First-principles data

GaB4As3PSb (space group P1) (+1% biaxial strain in the (100) plane) was studied in DFT-r2SCAN, where its hole mass (harmonic mean over directions) equals 0.222 m_e, its energy relative to the unstrained cell equals 2.705 meV/atom and its mean in-plane stress, positive in tension equals 2.779 GPa.

KTlI2 (space group R-3m, No. 166) (P = 4 GPa) was studied in N12, where its hole mass (harmonic mean over directions) equals 0.673 m_e.

Within DFT-r2SCAN, Rb2KAg3Sb2 (space group R-3m, No. 166) ((10-10) plane strained biaxially by +2%) (remark: doubtful) is found to have a hole mass (harmonic mean over directions) of 0.725 m_e.

C2H8ClN (space group C2/m, No. 12) was studied in rVV10 (remark: doubtful), where its hole mass (harmonic mean over directions) equals 2.122 m_e.

t-hafnium(IV) oxide (-0.8% [110] uniaxial strain) was studied in DFT-PBEsol (remark: doubtful), where its hole mass (harmonic mean over directions) equals 1.244 m_e.

alpha-rhombohedral elemental boron ((11-20) plane strained biaxially by +1.6%) was studied in LMBJ, where its hole mass (harmonic mean over directions) equals 0.306 m_e. As measured, unstrained B (β-rhombohedral, R-3m) has a hole mass of 1.8 m_e.

Within r2SCAN+D4, C5H10CdN4O4S2 (space group P2_12_12_1, No. 19) (remark: doubtful: the cell isn't fully relaxed) is found to have a hole mass (harmonic mean over directions) of 5.849 m_e.

LiHTe (space group Pmc2_1, No. 26) ((100) plane strained biaxially by +0.75%) was studied in rev-vdW-DF2, where its hole mass (harmonic mean over directions) equals 0.508 m_e, its energy relative to the unstrained cell equals 0.212 meV/atom and its mean in-plane stress, positive in tension equals 0.207 GPa.